According to PBEsol, a neutral Y monovacancy (site 1 of 3) in Y<sub>6</sub>ScAlN<sub>8</sub> (R-3m) (48 atoms/cell) (remark: doubtful: the cell isn't fully relaxed) has a net spin moment of the cell of 1.112 μB and a largest spin moment on one atom of 0.178 μB. According to HSE06, I on the Se site in W<sub>3</sub>Se<sub>2</sub>Te<sub>4</sub> (P-6m2) (site fraction 1/8) (remark: doubtful) has a net spin moment of the cell of 0.500 μB and a largest spin moment on one atom of 0.192 μB.